compound, case, theory, remark, areal density of N(film)–Ti(electrode) contacts [per nm²], closest N(film)···Ti(electrode) contact [Å], average N(film)–Ti(electrode) contact distance [Å], areal density of F(film)–Ti(electrode) contacts [per nm²], closest F(film)···Ti(electrode) contact [Å], average F(film)–Ti(electrode) contact distance [Å]
short-circuited TiN(111)/wz-Al0.67Sc0.33N(0001)/TiN(111) heterostructure with each electrode terminated by its Ti plane, "8 cation planes thick, ordered alloy with zigzag chains of the rarer cation, rock-salt TiN strained to fit the film, single domain, with 1/3 F added for each outermost cation at its top interface, polarized away from the top interface, at the interface that the polarization points away from", r2SCAN+rVV10, not checked against measurements; the electrode is strained by up to 5.6%; an interface reacted; the film reconstructed here, 32.6, 2.04, 2.15, 10.9, 2.12, 2.15